* adsorbate-free Pd(111), N atom (in H6NSi3; bonded to 3 Si, and to Pd of the surface) of reacted trisilylamine (split into H6NSi3 (on Pd) and 3 × H (on Pd)), surface coverage 0.95 nm⁻²: r2SCAN ΔSCF on r2SCAN+rVV10 geometries (remark: not checked against measurements; other products may be lower) XPS chemical shift of N 1s vs. N bonded to 3 Si in SiH3(NSi2H6)(g) (adsorbate-free surface work function added) -1.58 eV, nitrogen 1s chemical shift (initial-state part, relative to nitrogen bonded to 3 Si in SiH3(NSi2H6) vapour, after adding the work function of the surface without adsorbates) 1.68 eV, final-state (FS) term of the N 1s CLS (ref. N bound to 3 Si in SiH3(NSi2H6) gas, adsorbate-free surface WF added) -3.26 eV
* am-SiO2 with a surface OH concentration of 4.1 per nm², N atom (in C2H6NZr; bonded to 2 C and Zr) of the adsorbed product of the step O-H* + (O)2Zr(NMe2)2* → (O)3Zr(NMe2)* + HNMe2 (earlier: Zr(NMe2)4 binds at O-H and loses NMe2 as HNMe2, then the grafted group loses NMe2 as HNMe2 to another O-H), surface coverage 0.69 nm⁻²: PBEsol ΔSCF on r2SCAN+rVV10 geometries (remark: not checked against measurements; one small patch, and a learned potential made the glass; the surface is metastable, as it has a lower form; the product may have lower forms) nitrogen 1s binding energy minus that of nitrogen bonded to 2 carbon atoms and one zirconium atom in gaseous Zr(NMe2)4 1.04 eV
* adsorbate-free Ta(110), N atom (in C6H14NSi; bonded to 2 C and Si) of reacted SiH3(NiPr2) (split into C6H14NSi (on Ta) and 3 × H (on Ta)), surface coverage 0.81 nm⁻²: RPBE ΔSCF on r2SCAN+rVV10 geometries (remark: not checked against measurements; other products may be lower) vacuum-referenced N 1s BE shift (adsorbate-free substrate's work function added) from the gas-phase SiH3(NiPr2) value for N with bonds to 2 C and Si -1.37 eV
* hydroxylated bixbyite In2O3(111), with 3.4 bridging OH per nm², N atom (in C4H13N2Si; bonded to 2 C and Si, and to In of the surface) of the adsorbed product of the step O-H* + SiH(NMe2)3 → O-SiH(NMe2)2* + HNMe2, coverage 0.56 per nm²: HSE06 ΔSCF on r2SCAN+rVV10 geometries (remark: not checked against measurements; the product may have lower forms) N 1s core-electron binding energy shift (ΔCEBE) from N attached to 2 C and one Si in gaseous (Me2N)3SiH -0.27 eV
* sinoite (disilicon dinitride oxide), vacancy–carbon defect pair (VN–CN), charge +2, atom: N with 4 Si at 1.79 to 2.04 Å, 4.5 Å from the defect: r2SCAN ΔSCF (remark: such values missed their lab check) N 1s core-electron binding energy shift (ΔCEBE) relative to the pristine lattice 2.21 eV, initial-state contribution to the N 1s core-level shift relative to the perfect crystal 2.54 eV, final-state contribution to the N 1s core-level shift relative to the perfect crystal -0.33 eV
* Si3N4-covered Si(001), N atom (bonded to 3 Si at 1.68 to 1.72 Å; 3.4 Å from the defect's centre; 3.8 Å into the amorphous Si3N4 from the other interface) at interstitial H (charge +1; 4.2 Å into the amorphous Si3N4 from the interface) in a stack: HSE06 ΔSCF (remark: atoms' shifts narrowly missed their lab check; one small model of the interface) change in the same atom's N 1s binding energy on introducing the defect 0.89 eV
* adsorbate-free Cu(100), N atom (in C6H18N3Sn; bonded to 2 C and Sn; one of 2 alike) of reacted Sn(NMe2)4 (split into C6H18N3Sn (on Cu) and C2H6N (on Cu)), surface coverage 0.99 nm⁻²: RPBE ΔSCF on r2SCAN+rVV10 geometries (remark: not checked against measurements; other products may be lower) vacuum-referenced N 1s binding-energy shift (using the adsorbate-free surface work function) relative to N bonded to 2 C and Sn in gaseous Sn(NMe2)4 -1.37 eV
* wurtzite gallium nitride [P6_3mc], lithium–fluorine defect pair (LiGa–FN), charge 0, atom: N with 3 Ga at 1.88 to 1.90 Å and 1 Li at 1.97 Å, 2.0 Å from the defect: r2SCAN ΔSCF (remark: such values missed their lab check) N 1s core-electron binding energy shift (ΔCEBE) relative to the pristine lattice -1.04 eV, initial-state contribution to the N 1s core-level shift relative to the perfect crystal -1.14 eV, final-state contribution to the N 1s core-level shift relative to the perfect crystal 0.10 eV
* bare m-HfO2(-111) surface, N atom (in C2H6N; bonded to 2 C, and to Hf of the surface; N-C 1.47 Å, N-surface Hf 2.14 Å) of the adsorbed product of the step Hf(NMe2)3* → Hf(NMe2)2* + NMe2* (earlier: Hf(NMe2)4 dissociates at its bond to NMe2), surface coverage 0.76 nm⁻²: r2SCAN ΔSCF on r2SCAN+rVV10 geometries (remark: not checked against measurements; the product may have lower forms) N 1s XPS peak shift in binding energy, with N bonded to 2 C and one Hf in vapor-phase Hf(NMe2)4 set to zero 0.03 eV, initial-state N 1s CLS vs N bonded to 2 C and Hf in Hf(NMe2)4(g) 1.37 eV, core-hole screening contribution to the N 1s core-level shift with respect to N bound to 2 C and Hf in gas-phase TDMAH -1.34 eV
* bare C54-TiSi2(001), N atom (in C8H24N4Ta; bonded to 2 C and Ta; N-C 1.44 to 1.46 Å, N-Ta 2.04 Å) of reacted Ta(NMe2)5 (split into C8H24N4Ta (on Si and Ti) and C2H6N (on Ti)), coverage 0.64 per nm²: RPBE ΔSCF on r2SCAN+rVV10 geometries (remark: not checked against measurements; the thin slab distorts; the surface is metastable, as it has a lower form; other products may be lower) core-level N 1s binding-energy shift (relative to N bonded to 2 C and Ta in gaseous Ta(NMe2)5, a mean over 5 such atoms, after adding the adsorbate-free surface's work function) -0.81 eV
* bare wurtzite ZnO(10-10), N atom (in C6H18N3Sn; bonded to 2 C and Sn, and to Zn of the surface; one of 2 alike) of the adsorbed product of the step Sn(NMe2)4 → Sn(NMe2)3* + NMe2*, coverage 0.75 per nm²: HSE06 ΔSCF on r2SCAN+rVV10 geometries (remark: not checked against measurements; the product may have lower forms) N 1s core-level shift (CLS) referenced to N with 2 C and one Sn as bonded neighbors in the isolated Sn(NMe2)4 molecule 0.73 eV
* clean, distorted cubic TaN(100) surface, N atom (bonded to 2 C and Si) of intact adsorbed SiH(NMe2)3, surface coverage 0.65 nm⁻²: PBEsol ΔSCF on r2SCAN+rVV10 geometries (remark: not checked against measurements; the thin slab distorts; the surface is metastable, as it has a lower form; the slab is probably too thin, so it may be 0.4 eV off; the hole is probably overscreened in this small cell) work-function-corrected N 1s BE shift (adsorbate-free surface Φ added) relative to N coordinated to 2 C and one Si in tris(dimethylamino)silane (TDMAS) vapor -1.02 eV
* Si3N4 on polar Al0.25Ga0.75N surfaces, N atom (bonded to 2 Si at 1.60 to 1.64 Å with an angle of 131°; 1.8 Å from the defect's centre; 3.7 Å into the amorphous Si3N4 from the interface at the N face (000-1) of Al0.25Ga0.75N) at an N vacancy (charge -1; 2.3 Å into the amorphous Si3N4 from the interface at the N face (000-1) of Al0.25Ga0.75N) in a stack: r2SCAN ΔSCF on HSE06 geometries (remark: atoms' shifts narrowly missed their lab check; one small model of the interface; includes a wider rearrangement of the stack; a bond of the stack has broken; a lower structure may be missing; includes this model's interface dipole) N 1s binding energy minus its average over interior sites of the Al0.25Ga0.75N without the defect -1.74 eV
* bare m-ZrO2(-111) surface, N atom (in C12H29N3Ta; bonded to C and Ta, and to Zr of the surface) of reacted Ta(NtBu)(NEt2)3 (split into C12H29N3Ta (on O and Zr) and C4H10N (on Zr)), surface coverage 0.56 nm⁻²: HSE06 ΔSCF on r2SCAN+rVV10 geometries (remark: not checked against measurements; other products may be lower) core-level N 1s binding-energy shift (relative to N bonded to C and Ta in gaseous Ta(NtBu)(NEt2)3) 0.65 eV
* Al2SiO5 film on the GaN(0001) substrate, N atom (bonded to 1 Ge at 1.90 Å and 3 Ga at 1.98 to 2.00 Å; bonded to the added Ge; 1.5 Å into the GaN from the interface at the Ga face (0001) of GaN) at a Ga dangling bond (backed by three N) with Ge in place of the Ga (charge +1; spin moment 1 μB; 0.9 Å into the GaN from the interface at the Ga face (0001) of GaN) in a stack: PBEsol ΔSCF on HSE06 geometries (remark: atoms' shifts narrowly missed their lab check; one small model of the interface; the mean of any spin-split line) change in the same atom's N 1s binding energy on introducing the defect 0.83 eV
* BN [F-43m], Mg on B's site next to interstitial H, charge 0, atom: N with 3 B at 1.50 to 1.51 Å and 1 Mg at 1.82 Å, 1.8 Å from the defect: PBEsol ΔSCF on r2SCAN geometries (remark: such values missed their lab check) N 1s core-electron binding energy shift (ΔCEBE) relative to the pristine lattice -1.39 eV